Crystal & Symmetry & Case & Method & Remark & Isotropic part of the ²⁹Si hyperfine tensor [MHz] & ²⁹Si anisotropic HFCC A$_{aniso}$ (A∥ = A$_{iso}$ + 2A_aniso) [MHz] \\
\hline
diamond cubic Si & Fd-3m & N on Si's site, charge 0, spin 1/2, about C3v symmetry, nucleus: Si with 3 Si at 2.32 Å, with the most spin & r2SCAN on HSE06 geometries & the isotropic part lacks core polarization & -257 & -59.5 \\